At the a collision-limit estimate on CCSD(T)//PBE0-D3(BJ) with Lindemann falloff level, the gas-phase reaction RuOF2 → RuOF + F (remark: not checked against measurements; a ground state's spin is unsure; the program warned about an electronic state) shows a log10 of an upper bound on the rate constant in s⁻¹ at 300 °C, in 100 Pa of N₂ of -23.3. At the transition-state theory on ωB97M(2)//PBE0-D3(BJ) with Lindemann falloff level, the gas-phase reaction Ru(Me-amd)2(CO)2 → RuH(Me-amd)(CO)2 + CH3NC(CH3)NCH2 (Me-amd: N,N'-dimethylacetamidinate) (remark: the same calculation in ωB97M-V missed its lab check on main-group rates; the saddle lies below the separated products; a bond opens before this saddle, over an unknown barrier) shows a log10 of an upper bound on the rate constant in s⁻¹ at 300 °C, in 100 Pa of N₂ of 1.1. According to a collision-limit estimate on ωB97M-V//PBE0-D3(BJ) with Lindemann falloff, the gas-phase reaction Al(N(CH3)2)Br2 → Al(N(CH3)2)Br + Br (remark: not checked against measurements) has a log10 of an upper bound on the rate constant in s⁻¹ at 300 °C, in 100 Pa of N₂ of -21.5. According to a collision-limit estimate on ωB97M-V//PBE0-D3(BJ) with Lindemann falloff, the gas-phase reaction TaH3Cp2 → TaHCp2 + H2 (remark: not checked against measurements; the products need a change of spin) has a log10 of an upper bound on the rate constant in s⁻¹ at 300 °C, in 100 Pa of N₂ of 5.8. According to a collision-limit estimate on ωB97M-V//PBE0-D3(BJ) with Lindemann falloff, the gas-phase reaction Al(hfac)Cl2 → Al(CF3C(O)CHCO)Cl2 + CF3 (hfac: hexafluoroacetylacetonate) (remark: not checked against measurements) has a log10 of an upper bound on the rate constant in s⁻¹ at 300 °C, in 100 Pa of N₂ of -16.0. At the a collision-limit estimate on CCSD(T)//PBE0-D3(BJ) with Lindemann falloff level, the gas-phase reaction Al(CH3CH(CH2)CH3)Cl2 → Al(CH3CH(CH2)CH3)Cl + Cl (remark: not checked against measurements) shows a log10 of an upper bound on the rate constant in s⁻¹ at 300 °C, in 100 Pa of N₂ of -28.3. At the a collision-limit estimate on CCSD(T)//PBE0-D3(BJ) with Lindemann falloff level, the gas-phase reaction SiHF3 → SiF3 + H (remark: not checked against measurements) shows a log10 of an upper bound on the rate constant in s⁻¹ at 300 °C, in 100 Pa of N₂ of -23.1. According to a collision-limit estimate on PBE0-D3(BJ) with Lindemann falloff, the gas-phase reaction AlH2(EtCp) → AlH2(cyclo[C(CH2)CHCHCHCH]) + CH3 (remark: not checked against measurements) has a log10 of an upper bound on the rate constant in s⁻¹ at 300 °C, in 100 Pa of N₂ of -9.7. At the transition-state theory on ωB97M-V//PBE0-D3(BJ) with Lindemann falloff level, the gas-phase reaction Al(EtCp)Cl2 → Al(CH3)Cl2 + cyclo[C(CH2)CHCHCHCH] (remark: this method missed its lab check on main-group rates; a bond opens before this saddle, over an unknown barrier) shows a log10 of an upper bound on the rate constant in s⁻¹ at 300 °C, in 100 Pa of N₂ of -7.2. According to a collision-limit estimate on PBE0-D3(BJ) with Lindemann falloff, the gas-phase reaction SiCl3CH3 → CH3 + SiCl3 (remark: not checked against measurements) has a log10 of an upper bound on the rate constant in s⁻¹ at 300 °C, in 100 Pa of N₂ of -16.0. According to a collision-limit estimate on ωB97M(2)//PBE0-D3(BJ) with Lindemann falloff, the gas-phase reaction SiBr(CH3)3 → Si(CH3)3 + Br (remark: not checked against measurements) has a log10 of an upper bound on the rate constant in s⁻¹ at 300 °C, in 100 Pa of N₂ of -21.8. According to a collision-limit estimate on CCSD(T)//PBE0-D3(BJ) with Lindemann falloff, the gas-phase reaction CH3C(CH2)CH3 → CH3CCH2 + CH3 (remark: not checked against measurements) has a log10 of an upper bound on the rate constant in s⁻¹ at 300 °C, in 100 Pa of N₂ of -18.2. According to transition-state theory on ωB97M-V//PBE0-D3(BJ) with Lindemann falloff, the gas-phase reaction Cu(acac)2 → Cu(acac)(CH3) + CH3C(O)CHCO (acac: acetylacetonate) (remark: this method missed its lab check on main-group rates; the saddle lies below the separated products; a bond opens before this saddle, over an unknown barrier) has a log10 of an upper bound on the rate constant in s⁻¹ at 300 °C, in 100 Pa of N₂ of -6.8. At the a collision-limit estimate on ωB97M-V//PBE0-D3(BJ) with Lindemann falloff level, the gas-phase reaction Hf(N(CH3)2)4 → Hf(N(CH3)2)3 + N(CH3)2 (remark: not checked against measurements) shows a log10 of an upper bound on the rate constant in s⁻¹ at 300 °C, in 100 Pa of N₂ of -16.3. At the a collision-limit estimate on ωB97M(2)//PBE0-D3(BJ) with Lindemann falloff level, the gas-phase reaction ZnF2 → ZnF + F (remark: not checked against measurements) shows a log10 of an upper bound on the rate constant in s⁻¹ at 300 °C, in 100 Pa of N₂ of -33.7. At the a collision-limit estimate on CCSD(T)//PBE0-D3(BJ) with Lindemann falloff level, the gas-phase reaction CH2CCCCH2 → CH2CCCCH + H (remark: not checked against measurements) shows a log10 of an upper bound on the rate constant in s⁻¹ at 300 °C, in 100 Pa of N₂ of -13.6. At the a collision-limit estimate on CCSD(T)//PBE0-D3(BJ) with Lindemann falloff level, the gas-phase reaction Al(N(CH3)2)2F → Al(N(CH3)2)2 + F (remark: not checked against measurements) shows a log10 of an upper bound on the rate constant in s⁻¹ at 300 °C, in 100 Pa of N₂ of -43.4. According to a collision-limit estimate on ωB97M(2)//PBE0-D3(BJ) with Lindemann falloff, the gas-phase reaction Ni(iPr-dad)2 → Ni(iPr-dad) + iPr-dad (iPr-dad: 1,4-diisopropyl-1,4-diazabutadiene) (remark: not checked against measurements; a ground state's spin is unsure; the products need a change of spin) has a log10 of an upper bound on the rate constant in s⁻¹ at 300 °C, in 100 Pa of N₂ of 1.3. At the a collision-limit estimate on ωB97M(2)//PBE0-D3(BJ) with Lindemann falloff level, the gas-phase reaction TaF5 → TaF4 + F (remark: not checked against measurements) shows a log10 of an upper bound on the rate constant in s⁻¹ at 300 °C, in 100 Pa of N₂ of -34.7. At the a collision-limit estimate on r2SCAN-D4//PBE0-D3(BJ) with Lindemann falloff level, the gas-phase reaction TaI4 → TaI3 + I (remark: not checked against measurements) shows a log10 of an upper bound on the rate constant in s⁻¹ at 300 °C, in 100 Pa of N₂ of -11.2. According to a collision-limit estimate on PBE0-D3(BJ) with Lindemann falloff, the gas-phase reaction Al(CH3CH(CH2)CH3)Br2 → Al(CH3CHCH2)Br2 + CH3 (remark: not checked against measurements) has a log10 of an upper bound on the rate constant in s⁻¹ at 300 °C, in 100 Pa of N₂ of -9.7. At the a collision-limit estimate on PBE0-D3(BJ) with Lindemann falloff level, the gas-phase reaction RhCl(PF3)2 → RhCl(PF3) + PF3 (remark: not checked against measurements; spin-orbit coupling is treated only roughly; a ground state's spin is unsure; the products need a change of spin) shows a log10 of an upper bound on the rate constant in s⁻¹ at 300 °C, in 100 Pa of N₂ of 1.2. According to a collision-limit estimate on CCSD(T)//PBE0-D3(BJ) with Lindemann falloff, the gas-phase reaction CH3CH(CH3)NCHCH3 → CH3CHNCHCH3 + CH3 (remark: not checked against measurements) has a log10 of an upper bound on the rate constant in s⁻¹ at 300 °C, in 100 Pa of N₂ of -10.2. According to a collision-limit estimate on ωB97M(2)//PBE0-D3(BJ) with Lindemann falloff, the gas-phase reaction Cu(P(CH3)3)(acac) → Cu(acac) + P(CH3)3 (acac: acetylacetonate) (remark: not checked against measurements) has a log10 of an upper bound on the rate constant in s⁻¹ at 300 °C, in 100 Pa of N₂ of 0.6. According to a collision-limit estimate on ωB97M(2)//PBE0-D3(BJ) with Lindemann falloff, the gas-phase reaction SiH3OC(CF3)(CHC(CF3)(O)) → SiH3OC(CF3)(CHCO) + CF3 (remark: not checked against measurements) has a log10 of an upper bound on the rate constant in s⁻¹ at 300 °C, in 100 Pa of N₂ of -11.0. According to a collision-limit estimate on ωB97M(2)//PBE0-D3(BJ) with Lindemann falloff, the gas-phase reaction Al(CH3CH(CH2)CH3)2(EtCp) → Al(CH3CH(CH2)CH3)2 + EtCp (remark: not checked against measurements) has a log10 of an upper bound on the rate constant in s⁻¹ at 300 °C, in 100 Pa of N₂ of -10.4. At the a collision-limit estimate on ωB97M(2)//PBE0-D3(BJ) with Lindemann falloff level, the gas-phase reaction OCHNCO → NCHO + CO (remark: not checked against measurements; the products need a change of spin) shows a log10 of an upper bound on the rate constant in s⁻¹ at 300 °C, in 100 Pa of N₂ of -16.4. At the a collision-limit estimate on ωB97M-V//PBE0-D3(BJ) with Lindemann falloff level, the gas-phase reaction Al(N(CH3)2)Cl2 → AlCl2 + N(CH3)2 (remark: not checked against measurements) shows a log10 of an upper bound on the rate constant in s⁻¹ at 300 °C, in 100 Pa of N₂ of -16.2. According to a collision-limit estimate on CCSD(T)//PBE0-D3(BJ) with Lindemann falloff, the gas-phase reaction AlH2I → AlH2 + I (remark: not checked against measurements) has a log10 of an upper bound on the rate constant in s⁻¹ at 300 °C, in 100 Pa of N₂ of -19.8. According to a collision-limit estimate on r2SCAN-D4//PBE0-D3(BJ) with Lindemann falloff, the gas-phase reaction CH3NHCCH → CH3NCCH + H (remark: not checked against measurements) has a log10 of an upper bound on the rate constant in s⁻¹ at 300 °C, in 100 Pa of N₂ of -12.0. At the a collision-limit estimate on ωB97M(2)//PBE0-D3(BJ) with Lindemann falloff level, the gas-phase reaction IrI3 → IrI2 + I (remark: not checked against measurements; a ground state's spin is unsure; spin-orbit coupling is treated only roughly) shows a log10 of an upper bound on the rate constant in s⁻¹ at 300 °C, in 100 Pa of N₂ of -3.8. At the a collision-limit estimate on PBE0-D3(BJ) with Lindemann falloff level, the gas-phase reaction SiH2Br2 → SiH2Br + Br (remark: not checked against measurements) shows a log10 of an upper bound on the rate constant in s⁻¹ at 300 °C, in 100 Pa of N₂ of -19.4.